PET-OMAD-S (machine-learned potential) gives Rh$_{3}$Cu$_{2}$ (R-3m, No. 166) a K$_{0}$ of 228 GPa.
GGA-PBEsol gives Sn3SiO8 (I-42m) (remark: doubtful) a reciprocal of the direction-averaged inverse hole effective mass of 6.648 mₑ.
r²SCAN predicts that Y$_{3}$ZrRh$_{4}$ (P4/mmm, No. 123) (biaxial ε$_{∥}$ = -2%, (001) plane) has a volume per atom of 19.0 A^3/atom.
DD-r²SCANH gives C5H7N11O6 (P-1) (at 3 GPa) a theoretical direct band gap of 4.169 eV.